Calculations on a substitutional H impurity at the O site in InNi2O4 in I4_1/amd (1 in 16) with DFT-PBEsol yield a lattice constant a of 5.956 Å, a lattice constant c of 8.480 Å, a mean distance from the doped site to its 4 nearest neighbours of 1.967 Å and a change in volume per atom of -0.503 %.

With DFT-HSE06, we obtain for Sn2Te5 in C2/m a calculated band gap of 0.94 eV.

Calculations on the (100) surface of CaAuCuGe2 in I-4m2 (8.5 Å film) with DFT-HSE06 yield a work function of 4.17 eV.

Calculations on ordered InP0.5As0.25Sb0.25(11-20) surface in P3m1 (4.3 Å film) with HISS yield an electron affinity of 3.41 eV.

Calculations on Zn substituting for Ga in Sc5Ru4Ga in P4/mmm (1 in 4) with DFT-r2SCAN yield a density of states within about 0.4 eV of the Fermi level of 0.643 states/eV per atom.

With M06, we obtain for Zn3STe2 in Cc a calculated band gap of 2.62 eV.

With DFT-r2SCAN, we obtain for a substitutional Sb impurity at the Si site in Co7Si in Fm-3m (1 in 4) (remark: doubtful) a net spin moment of the cell of 47.05 μB.

Calculations on IrRhCo2 in I-4m2 with DFT-HSE06 yield a calculated band gap of 0.00 eV.